HSE06 on r2SCAN geometries run on non-crystalline InGaZnO4, O atom (bonded to 2 Ga and 2 Zn; 4.00 Å from the defect) at interstitial H (charge -1; as H on metal; nearest metals In at 1.8 Å, In at 1.8 Å, Ga at 2.7 Å, Ga at 3.1 Å and In at 3.2 Å) (remark: such values missed their lab check; a learned potential made the glass; usually not the lowest form at this charge) finished: ¹⁷O quadrupolar coupling constant C_Q = 3.01 MHz
LAK on r2SCAN geometries run on amorphous In-Ga-Zn-O (In:Ga:Zn = 1:1:4), O atom (bonded to 1 In and 3 Zn; 3.84 Å from the defect) at an O vacancy holding one H (charge +1; as H on metal; the missing O was bonded to 1 In and 3 Zn; nearest metals Zn at 1.9 Å, Zn at 1.9 Å, Zn at 1.9 Å, In at 2.4 Å and Zn at 3.4 Å) (remark: such values missed their lab check; a learned potential made the glass) finished: ¹⁷O quadrupolar coupling constant C_Q = -2.11 MHz
r²SCAN run on amorphous indium zinc oxide with an atomic In:Zn ratio of 1:1, O atom (bonded to 1 In and 2 Zn at 1.94 to 2.08 Å), defect-free, melt-quenched sample 2 (remark: such values missed their lab check; a learned potential made the glass) finished: ¹⁷O quadrupolar coupling constant C_Q = 3.30 MHz, electric-field-gradient (EFG) asymmetry η = 0.12
LAK on r2SCAN geometries run on amorphous indium zinc oxide with an atomic In:Zn ratio of 1:3, O atom (bonded to 2 In and 2 Zn; to 3 In and 2 Zn without the defect; 3.80 Å from the defect) at interstitial H (charge -1; as a hydroxyl; nearest metals Zn at 2.2 Å, Zn at 2.4 Å, Zn at 2.4 Å, In at 2.6 Å and Zn at 2.7 Å) (remark: such values missed their lab check; a learned potential made the glass; it may ionize in a larger cell; metals trap two of the electrons, and in HSE06 such forms are almost never as stable as charge +1; includes a lasting rearrangement of the glass) finished: ¹⁷O quadrupolar coupling constant C_Q = -1.59 MHz
LAK on r2SCAN geometries run on amorphous In-Ga-Zn-O (In:Ga:Zn = 3:2:1), O atom (bonded to 3 In and 1 Ga; 2.77 Å from the defect) at an O vacancy holding one H (charge +1; as H on metal; the missing O was bonded to 3 In and 1 Ga; nearest metals Ga at 2.1 Å, In at 2.2 Å, In at 2.3 Å, In at 2.6 Å and Zn at 3.6 Å) (remark: such values missed their lab check; a learned potential made the glass; the sign means little, as η is near 1) finished: ¹⁷O quadrupolar coupling constant C_Q = 1.74 MHz
LAK on r2SCAN geometries run on amorphous gallium zinc oxide with an atomic Ga:Zn ratio of 5:1, O atom (bonded to 3 Ga at 1.88 to 1.99 Å), defect-free, melt-quenched sample 2 (remark: such values missed their lab check; a learned potential made the glass) finished: ¹⁷O quadrupolar coupling constant C_Q = 4.55 MHz
r2SCAN with semicore states run on amorphous In-Ga-Zn-O (In:Ga:Zn = 1:3:2), O atom (bonded to 1 In and 2 Ga at 1.89 to 2.16 Å), defect-free, melt-quenched sample 1 (remark: such values missed their lab check; a learned potential made the glass) finished: ¹⁷O quadrupolar coupling constant C_Q = 4.50 MHz
HSE06 on r2SCAN geometries run on amorphous In-Ga-Zn-O (In:Ga:Zn = 3:1:2), O atom (bonded to 3 In and 1 Ga; 2.98 Å from the defect) at interstitial H (charge -1; as H on metal; nearest metals Ga at 1.7 Å, In at 1.9 Å, Zn at 2.2 Å, Ga at 3.0 Å and In at 3.4 Å) (remark: such values missed their lab check; a learned potential made the glass; the structure isn't a minimum in HSE06; usually not the lowest form at this charge) finished: ¹⁷O quadrupolar coupling constant C_Q = 2.91 MHz
HSE06 on r2SCAN geometries run on amorphous In-Ga-Zn-O (In:Ga:Zn = 1:3:6), O atom (bonded to 1 Ga and 3 Zn; 3.68 Å from the defect) at an O vacancy (charge 0; the missing O was bonded to 1 Ga and 2 Zn; nearest metals Zn at 1.6 Å, Ga at 1.6 Å, Zn at 2.2 Å, Zn at 2.6 Å and Ga at 3.3 Å) (remark: such values missed their lab check; a learned potential made the glass; the sign means little, as η is near 1) finished: ¹⁷O quadrupolar coupling constant C_Q = 1.84 MHz
r²SCAN run on amorphous In-Ga-Zn-O (In:Ga:Zn = 4:2:3), O atom (bonded to 2 In, 1 Ga and 1 Zn at 1.84 to 2.23 Å), defect-free, melt-quenched sample 6 (remark: such values missed their lab check; a learned potential made the glass) finished: ¹⁷O quadrupolar coupling constant C_Q = -3.31 MHz, electric-field-gradient (EFG) asymmetry η = 0.69
HSE06 on r2SCAN geometries run on amorphous In-Ga-Zn-O (In:Ga:Zn = 5:1:3), O atom (bonded to 4 In at 2.14 to 2.26 Å), defect-free, melt-quenched sample 2 (remark: such values missed their lab check; a learned potential made the glass) finished: ¹⁷O quadrupolar coupling constant C_Q = -2.72 MHz
HSE06 on r2SCAN geometries run on amorphous In-Ga-Zn oxide (In:Ga:Zn = 4:1:1), O atom (bonded to 3 In and 1 Zn at 1.99 to 2.40 Å), defect-free, quenched sample 3 (remark: such values missed their lab check; a learned potential made the glass) finished: ¹⁷O quadrupolar coupling constant C_Q = -2.73 MHz
LAK on r2SCAN geometries run on amorphous In-Ga-Zn-O (In:Ga:Zn = 1:1:2), O atom (bonded to 2 In and 2 Zn; 3.68 Å from the defect) at interstitial H (charge +1; as a hydroxyl; nearest metals Zn at 2.3 Å, In at 2.6 Å, In at 2.8 Å, Ga at 2.8 Å and Zn at 3.3 Å) (remark: such values missed their lab check; a learned potential made the glass) finished: ¹⁷O quadrupolar coupling constant C_Q = -2.16 MHz
HSE06 on r2SCAN geometries run on amorphous In-Ga-Zn-O (In:Ga:Zn = 2:1:1), O atom (bonded to 2 In and 1 Ga; 3.87 Å from the defect) at interstitial H (charge +1; as a hydroxyl; nearest metals Zn at 2.6 Å, In at 2.6 Å, In at 2.6 Å, Zn at 3.0 Å and Ga at 3.0 Å) (remark: such values missed their lab check; a learned potential made the glass) finished: ¹⁷O quadrupolar coupling constant C_Q = 5.05 MHz
HSE06 on r2SCAN geometries run on non-crystalline Ga2O3, O atom (bonded to 3 Ga; 2.67 Å from the defect) (the higher in coupling of 2 such) at an O vacancy holding two H (charge 0; as two H on metals; the missing O was bonded to 3 Ga; nearest metals Ga at 1.8 Å, Ga at 1.8 Å, Ga at 2.5 Å, Ga at 3.1 Å and Ga at 3.5 Å) (remark: such values missed their lab check; a learned potential made the glass) finished: ¹⁷O quadrupolar coupling constant C_Q = 5.88 MHz
r²SCAN run on amorphous indium zinc oxide with an atomic In:Zn ratio of 5:1, O atom (bonded to 3 In; 3.15 Å from the defect) at an O vacancy (charge 0; the missing O was bonded to 4 In; nearest metals In at 2.1 Å, In at 2.2 Å, In at 2.6 Å, In at 2.7 Å and Zn at 3.3 Å) (remark: such values missed their lab check; a learned potential made the glass; the structure isn't a minimum in HSE06) finished: ¹⁷O quadrupolar coupling constant C_Q = 6.24 MHz, electric-field-gradient (EFG) asymmetry η = 0.57
HSE06 on r2SCAN geometries run on amorphous indium gallium oxide with an atomic In:Ga ratio of 3:1, O atom (bonded to 3 In and 1 Ga; 3.53 Å from the defect) at an O vacancy (charge 0; the missing O was bonded to 3 In and 1 Ga; nearest metals Ga at 1.6 Å, In at 1.9 Å, In at 2.4 Å, In at 2.5 Å and In at 3.7 Å) (remark: such values missed their lab check; a learned potential made the glass) finished: ¹⁷O quadrupolar coupling constant C_Q = 2.03 MHz